Calculated properties

Task: estimate the r2SCAN+rVV10 result for the (001) surface of Sr2In2Al [C2/m] (10.5 Å film).
Answer: computed energy band gap 0.00 eV